DFT results

1. amorphous InGaZnO4 with 6.9 OH per nm², C atom (in a molecule with no bond to the surface; bonded to O and Co; one of 2 alike) of intact adsorbed CoCp(CO)2, coverage 0.86 per nm²: r²SCAN ΔSCF on r²SCAN+rVV10 geometries (remark: not checked against measurements; one small patch, and a learned potential made the glass; the surface is metastable, as it has a lower form; less sure, as electrons probably drifted into a level that the hole pulls down) core-level C 1s binding-energy shift (relative to C bonded to O and Co in gaseous CoCp(CO)2) -0.35 eV, final-state (screening) part of the C 1s shift (relative to C bonded to O and Co in gaseous CoCp(CO)2) -1.02 eV
2. bare anatase TiO2(101), C atom (bonded to 3 H and C; one of 3 alike) of intact adsorbed AlEt3, coverage 0.86 per nm²: r²SCAN ΔSCF on r²SCAN+rVV10 geometries (remark: not checked against measurements; at best metastable, as a reacted form is lower) C 1s XPS chemical shift vs. C bonded to 3 H and one C in gaseous triethylaluminium -0.86 eV, initial-state component of the C 1s core-level binding energy shift, referenced to C bonded to 3 H and C in isolated gas-phase AlEt3 0.50 eV, screening contribution to the C 1s CLS with respect to C bonded to 3 H and C in AlEt3(g) -1.36 eV